Calculated properties

InScN2 (P3m1); LDA (remark: doubtful: it includes the strain energy of another functional's geometry); relative energy taking the P-3m1 atomic ordering with 50% unlike-species pairs as zero: 4.292 meV/atom